Calculated properties

We ran r²SCAN on PtPd (P-6m2) and found that its calculated band gap is 0.00 eV.
We ran HSE06 on neutral Pd_Au in rhombohedral Au1 Pd2 Rh1 Sc4 (R-3m, #166) (32-atom cell, from the pure elements) (remark: doubtful: it includes the strain energy of another functional's geometry) and found that its formation energy is -0.38 eV.